Computed values

| crystal | symmetry | theory | result |
|---|---|---|---|
| CsPuAs2O8 | P-3 | r²SCAN+U | Cs-site Vzz 9.35 ×10²¹ V/m²; EFG asymmetry parameter η at the Cs site 0.00; magnitude of CQ(Cs) 0.775 MHz; position of the highest-frequency peak in the cesium NQR spectrum 0.166 MHz; As-site Vzz -11.7 ×10²¹ V/m²; EFG asymmetry parameter η at the As site 0.00 |
| WTl2RbF6 | C2/m | hybrid DFT (HSE06) | computed smallest direct gap 1.50 eV |
| Au2CoF8 | C2/m | r²SCAN+U+rVV10 | plasma energy 2.86 eV; rms Fermi velocity ⟨v_F²⟩^(1/2) 5.27 ×10⁵ m/s; figure of merit ρ0λ 36.8 ×10⁻¹⁶ Ω m²; smallest principal plasma frequency 0.29 eV; plasma frequency along the direction where it is highest 4.90 eV; resistivity–mean free path product along the best axis 13.1 ×10⁻¹⁶ Ω m² |
| Ni2HfScSb2 | I-42d | DFT (r2SCAN) | Sb 5s orbital occupancy per atom 1.5; band center ε_5s − EF of occupied Sb states -11.27 eV; Sb 5p orbital occupancy per atom 3.8; band center ε_5p − EF of occupied Sb states -4.65 eV |
| Sr4Cu3Al | Pmm2 | DFT (r2SCAN) | bare intraband plasma frequency ħω_p 3.49 eV; lowest principal unscreened plasma frequency 2.01 eV; lowest volume plasmon energy Ep 9.68 eV; plasmonic figure of merit −ε′/ε″ at 633 nm 0.65; solar energy absorption of an opaque layer 36 %; light transmittance τv of a 10 nm layer 46 % |
| ZnPd3Ca2As4 | P-4m2 | DFT (r2SCAN) | As 4p orbital occupancy per atom 4.0; band center ε_4p − EF of occupied As states -3.78 eV |
| baddeleyite-type ScOF | - | DFT (r2SCAN) | elastic stiffness C46 -6.9 GPa |
| RuAcNaH6 | P3m1 | DFT (r2SCAN) | enthalpy of formation -0.51 eV/atom |
| Nb2Ta7 | P-3m1 | DFT (r2SCAN) | Ta 5d orbital occupancy per atom 4.0; band center ε_5d − EF of occupied Ta states -1.69 eV; Nb 4d orbital occupancy per atom 4.3; band center ε_4d − EF of occupied Nb states -1.71 eV |
| GaInPd2 | P6_3/mmc | DFT (r2SCAN) | Re(ε) at 633 nm -1.6; optical dielectric constant (imaginary part, 633 nm) 16 |
| NiK3Cl6 | P4/mnc | r²SCAN+U+rVV10 | μ_0M_s 0.044 T |
| Ba2IClF2 | P4mm | r²SCAN+rVV10 shifted to the HSE06 gap | refractive index extrapolated to infinite wavelength 1.79; high-frequency dielectric constant 3.20; index of refraction at 589 nm 1.82; long-wavelength refractive-index anisotropy 0.021; Δn(589 nm) 0.023; Abbe number (νd) 39 |